{"formula": "Hg3SeS2", "sg": "#36", "xc": "r²SCAN+rVV10", "lightness in the CIE L*a*b* color space": 59, "a*": -2, "b* (CIELAB color)": -2, "C*": 2}
{"formula": "La2PdAu", "sg": "#26", "xc": "r²SCAN", "lightness in the CIE L*a*b* color space": 76, "a*": -1, "b* (CIELAB color)": 8, "C*": 8}
{"formula": "Pd8Ga2Te", "sg": "C2/m", "xc": "r²SCAN", "lightness in the CIE L*a*b* color space": 79, "a*": 0.00, "b* (CIELAB color)": 5, "C*": 5}
{"formula": "La2NiAg", "sg": "#11", "xc": "r²SCAN", "lightness in the CIE L*a*b* color space": 80, "a*": 0.00, "b* (CIELAB color)": 4, "C*": 4}
{"formula": "ScPd2ZnAl2", "sg": "P-3m1", "xc": "r²SCAN", "lightness in the CIE L*a*b* color space": 78, "a*": 5, "b* (CIELAB color)": 9, "C*": 10}
{"formula": "Bi5Rh2O12", "sg": "C2/m", "xc": "r²SCAN", "lightness in the CIE L*a*b* color space": 50, "a*": -3, "b* (CIELAB color)": -8, "C*": 8}
{"formula": "Pd5AuIn2", "sg": "#55", "xc": "r²SCAN", "lightness in the CIE L*a*b* color space": 85, "a*": 0.00, "b* (CIELAB color)": 7, "C*": 7}
{"formula": "Ba2Zn2I", "sg": "#166", "xc": "r²SCAN+rVV10", "lightness in the CIE L*a*b* color space": 71, "a*": -4, "b* (CIELAB color)": 27, "C*": 27}
{"formula": "ScZrNi2Sn2", "sg": "R3m", "xc": "r²SCAN", "lightness in the CIE L*a*b* color space": 71, "a*": 4, "b* (CIELAB color)": -5, "C*": 7}
{"formula": "Mg4Pd2CuAu", "sg": "#166", "xc": "r²SCAN", "lightness in the CIE L*a*b* color space": 85, "a*": 5, "b* (CIELAB color)": -1, "C*": 5}
{"formula": "LaRuGe", "sg": "#129", "xc": "r²SCAN", "lightness in the CIE L*a*b* color space": 74, "a*": 2, "b* (CIELAB color)": 4, "C*": 5}
{"formula": "Cs2Cu2IrO6", "sg": "#166", "xc": "r²SCAN+U", "lightness in the CIE L*a*b* color space": 64, "a*": -12, "b* (CIELAB color)": 17, "C*": 21}